First-principles data

Within PET-OMat-S (machine-learned potential), NbZr2Te6 in C2/m is found to have a shear modulus (Hill average) of 10.76 GPa, a Young's modulus (Hill average) of 25.63 GPa, a Poisson's ratio (Hill average) of 0.191, a longitudinal speed of sound in a polycrystal of 2.126 km/s, a transverse speed of sound in a polycrystal of 1.314 km/s and an elastic Debye temperature of 137.6 K.